Simulation summary

Calculations on a C atom (in C12H14Hf; bonded to H, 2 C and Hf; one of 8 alike) of the adsorbed product of the step O-Hf(MeCp)2(OMe)* + H → O-Hf(MeCp)2* + MeOH (earlier: Hf(MeCp)2Me(OMe) binds at O-H and loses Me as CH4) on α-cristobalite SiO2 (101) with silanol number αOH = 4.9 nm⁻² (single silanols) (at a coverage of 0.61/nm²) with r2SCAN on r2SCAN+rVV10 geometries (remark: the product may have lower forms) yield a Bader charge on C in the ground state of -0.11 e, a Bader charge on core-ionised C, counting the hole's positive charge of -1.27 e, an adsorbate Bader electron gain in the core-hole state (overstates charge transfer) of 0.10 and an initial-state C 1s CLS range over like atoms (max − min) of 0.26 eV.

Calculations on O-vacancy defect near the interface of an amorphous Al2O3 film on amorphous In3GaZn2O8 (0.4 Å deep in a-Al2O3, measured from interface 1) with HISS (remark: one site in one model; shallow levels aren't counted; a lower structure may be missing) yield a q for E_VBM ≤ EF ≤ E_CBM in a-In3GaZn2O8 of 2 e.

Calculations on a free-standing (001) film of 5 cation layers cut from α-PbO2-type (Pbcn) SnO2 (indexed on a 4.7 × 5.7 × 5.2 Å cell, bare) with one-shot HSE06 on r2SCAN+rVV10 orbitals and geometries (remark: not checked against measurements; a one-shot gap may be too wide; the k-mesh can miss a band edge) yield an electron affinity from the bulk CBM, averaged over both surfaces of 5.92 eV.

With scalar-relativistic ωB97M-V, we obtain for an isolated pair of neutral Tc and Lu atoms (lowest electronic state found, relative to the separate atoms) (remark: not checked against measurements) a V(r = 0.8 Å) of 588.9 eV, a V(r = 0.9 Å) of 345.9 eV, a V(r = 1 Å) of 205.0 eV, a V(r = 1.1 Å) of 122.8 eV, a V(r = 1.2 Å) of 73.79 eV and a V(r = 1.3 Å) of 43.93 eV.

Calculations on a pair of neutral Rb and Hg atoms in vacuum (lowest electronic state found, classical scattering, repulsive part of the potential, vs. center-of-mass energy) with scalar-relativistic PBE0 (remark: not checked against measurements) yield a momentum-transfer cross section at 100 eV of 5.40 Å², a momentum-transfer cross section at 300 eV of 3.44 Å², a momentum-transfer cross section at 1000 eV of 1.97 Å² and a momentum-transfer cross section at 3000 eV of 1.08 Å².

With ωB97X-D3(BJ), we obtain for gaseous RhOF⁺ (doublet, cation of: fluorooxorhodium) a zero-point energy of 0.126 eV.

Calculations on orthorhombic Cu1 S2 (Pnnm) with TASK (remark: not checked against measurements) yield a combined area of the spin-up and spin-down Fermi surfaces of 25.0 Å⁻², a Fermi velocity averaged over the Fermi surface of 6.34 ×10⁵ m/s and a DOS at EF of 0.409 states/(eV atom).

Calculations on SiCl3N(CH3)2(ads) on Si-terminated MoSi2(112), tetragonal phase with rev-vdW-DF2 yield a shortest adsorbate-to-substrate N–Si bond distance of 2.19 angstrom, an intra-adsorbate C–N bond length of 1.50 angstrom, an intra-adsorbate N–Si bond length of 1.79 angstrom and a longest silicon-chlorine bond length in the adsorbate of 2.05 angstrom.